Calculated properties

## rock-salt ThN, (001) facet, slab thickness = 15.4 Å
PBEsol results
surface energy: 1.3 J m⁻²

## CsCrSe<sub>2</sub> in R-3m, (11-20) facet, slab thickness = 9.6 Å
HSE06 results
calculated band gap: 1.1 eV

## BaZrSn<sub>2</sub>O<sub>7</sub> in C2
mBJ results
hole eff. mass (directional harmonic avg.): 2.371 m_0

## Hg<sub>2</sub>ZnS<sub>2</sub>Se in Cm, Sb<sub>S</sub> center (site 4 of 4), substituted fraction x = 1/12
LDA results
remark: doubtful: it includes the strain energy of another functional's geometry
substitution energy: 2.2 eV

## Ir5Au in P2/m
PBEsol results
volume: 15 Å³/atom

## MnAlTe<sub>4</sub> in P2/m, two-dimensional crystal, 1 ML
rev-vdW-DF2+SOC results
remark: doubtful
electronic density of states near the Fermi level (within about 0.2 eV): 0.406 states/eV per atom

## NbMnRuIr in F-43m
HSE06 results
electronic density of states near the Fermi level (within about 0.4 eV): 0.124 states/eV per atom
near-E<sub>F</sub> spin polarization: 12.46 %
maximum spin magnetic moment on a single atom: 4.288 Bohr magnetons

## stannite-type Cu<sub>2</sub>HgSnSe<sub>4</sub>, Mo<sub>Cu</sub> center, substituted fraction x = 1/8
r2SCAN results
lattice parameter a: 5.875 Å
c-axis lattice parameter: 11.71 Å
average nearest-neighbor distance at the 4-coordinate dopant site: 2.425 Å
change in average atomic volume: 2.338 %

## Ti<sub>2</sub>RuB<sub>2</sub> in P4/mbm, (100) facet, slab thickness = 8.7 Å
HISS results
calculated band gap: 0.0 eV

## ordered Sn<sub>0.5</sub>Ge<sub>0.25</sub>Si<sub>0.25</sub> in Pm
r2SCAN results
E<sub>f</sub>: 0.1 eV atom⁻¹

## Sc6N5 in C2/m, (110) surface, 13.6 Å film
vdW-DF3-opt1 results
remark: doubtful: it includes the strain energy of another functional's geometry
surface energy: 2.3 J m⁻²

## LiCu<sub>2</sub>TaSe<sub>2</sub>S<sub>2</sub> in P2
HSE06 results
calculated band gap: 2.7 eV